DFT results

An O atom (bonded to 1 In, 1 Ga and 2 Zn; to 1 In, 1 Ga and 1 Zn without the defect; 3.75 Å from the defect) at interstitial H (charge +1; as a hydroxyl; nearest metals Zn at 2.2 Å, Zn at 2.4 Å, In at 2.5 Å, Ga at 2.7 Å and Ga at 2.8 Å) in amorphous InGaZnO4 was studied in r2SCAN (remark: not checked against measurements; a learned potential made the glass; without the cell's charged background, about 0.2 eV higher per unit of positive charge; with the core hole its sign may differ), where its initial-state O 1s binding energy relative to the average for oxygen in the defect-free film equals 0.55 eV and its ΔEB(O 1s, initial state) with respect to the same site in the defect-free cell equals 0.27 eV.